Simulation summary

compound  space group  method  remark  result
KSrP  R-3m  PET-OMat-S (machine-learned potential)  without LO-TO splitting  ω_max(Γ) 244 cm⁻¹
Cs2SnI3Br  I4mm  PBEsol  -  m_e* 0.15 m_e